DFT results

A Ga atom (bonded to 4 O; 3.77 Å from the defect) at an O vacancy (charge +2; the missing O was bonded to 1 In, 1 Ga and 2 Zn; nearest metals Ga at 2.4 Å, In at 2.5 Å, Zn at 2.5 Å, Zn at 2.8 Å and Ga at 3.2 Å) in underdense amorphous InGaZnO4 of density 5.53 g/cm³ was studied in r2SCAN (remark: not checked against measurements; a learned potential made the glass; without the cell's charged background, about 0.2 eV higher per unit of positive charge; with the core hole its sign may differ), where its initial-state Ga 1s core-level binding energy shift relative to the Ga average in the defect-free film equals 0.04 eV and its ΔEB(Ga 1s, initial state) with respect to the same site in the defect-free cell equals 0.23 eV.